DFT results

- Ti2WC2Si (P3m1, #156): DFT-PBEsol mean atomic volume 12 Å³ per atom
- TlHF2 (R-3m, #166): DFT-r2SCAN E_f -1.8 eV per atom